Calculated properties

HfZrN2 (space group No. 187), -1% uniaxial strain along [0001] | DFT (r2SCAN) | strain averaged over the two transverse directions 0.183 %
orthorhombic SrRuO3, +1.2% biaxial strain in the (100) plane | DFT (r2SCAN) | first-shell Ru bond distance (max.) 2.015 angstrom | strain along the (100) plane normal -1.306 %
zincblende BeS | DFT-LDA | calculated band gap 2.82 eV; vs expt.: band gap 5.5 eV
ScVTe10, nanosheet, -1.6% biaxial strain in its plane | DFT (PBE) (remark: doubtful) | WF 4.68 eV